Simulation summary

| formula | symmetry | system | functional | remark | surface energy γ [J/m²] |
|---|---|---|---|---|---|
| TaZn3 | Pm-3m, No. 221 | (111) face | DFT-r2SCAN | - | 2.18 |
| Sc4SiN3 | P6_3/mmc, No. 194 | (10-12) face | DFT-r2SCAN | - | 1.86 |
| BiRu2O6 | P-31m, No. 162 | (10-11) face | DFT-r2SCAN | - | 0.83 |
| LuIrPtSi2 | P4/nmm, No. 129 | (113) face | DFT-r2SCAN | - | 1.72 |
| Pb3V2O8 | R-3m, No. 166 | (11-20) face | r2SCAN+rVV10 | - | 0.55 |
| MgMn8Si10O30 | P1, No. 1 | (1-11) face | DFT-r2SCAN | - | 0.86 |
| Ag3Au3In | P6_3/m, No. 176 | (10-10) face | DFT-r2SCAN | - | 0.89 |
| NdCdIn2 | P4/mmm, No. 123 | (211) face | DFT-r2SCAN | - | 0.98 |
| NaCo2S4 | Pm, No. 6 | (001) face, treated as non-magnetic | DFT-r2SCAN | - | 0.34 |
| Ti2InN MAX phase | - | (10-11) face | DFT-r2SCAN | - | 1.69 |
| (HI)(I2) | P-1, No. 2 | (010) face | r2SCAN+rVV10 | - | 0.14 |
| O-phase Ti2NbAl | - | (001) face | DFT-r2SCAN | - | 2.23 |
| K2NiH5 | P4/mmm, No. 123 | (100) face | DFT-r2SCAN | - | 0.34 |
| α-MnTe | - | (10-11) face | DFT-r2SCAN | - | 0.48 |
| SnI2Br2 | C2/c, No. 15 | (11-1) face | r2SCAN+rVV10 | - | 0.10 |
| wadeite-type K2HfSi3O9 | - | (10-10) face | DFT-r2SCAN | - | 0.86 |
| Fe3Sn2 | R-3m, No. 166 | (0001) face | DFT-PBEsol | - | 1.15 |
| zinc blende InSb | - | (100) face | DFT-r2SCAN | - | 0.57 |
| Ca3Si4 | P63/m | (10-10) surface | DFT-r2SCAN | may be polar | 0.98 |
| TiV5 | C2/m, No. 12 | (001) face | DFT-r2SCAN | - | 2.44 |
| Na3AlAs2 | Ibam, No. 72 | (141) face | DFT-r2SCAN | - | 0.47 |
| C2Te2F6 | P21/c | (012) surface | r2SCAN+D4 | - | 0.09 |
| Cs4InI5 | I4 | (231) surface | r2SCAN+rVV10 | - | 0.20 |
| GaSiO3 | P-31m, No. 162 | (2-1-12) face | r2SCAN+rVV10 | - | 1.46 |
| Sr2Fe4GeP3 | Amm2, No. 38 | (001) face | DFT-r2SCAN | - | 0.79 |
| LiMgN | Pnma | (101) surface | DFT-r2SCAN | - | 1.12 |
| Ca3Al3SbSi2O14 | P321, No. 150 | (01-11) face | DFT-r2SCAN | may be polar | 1.47 |
| CdAs2O6 | P-31m, No. 162 | (2-1-12) face | DFT-r2SCAN | - | 1.01 |
| YPt2Si | Pnma | (110) surface | DFT-r2SCAN | - | 1.48 |
| Rb2Mg2S3 | C2/m, No. 12 | (111) face | DFT-r2SCAN | - | 0.32 |
| MnFe5 | P4/mmm | (110) surface | DFT-r2SCAN | - | 2.27 |
| TbCuSi2 | Cmcm | (021) surface | DFT-r2SCAN | - | 1.27 |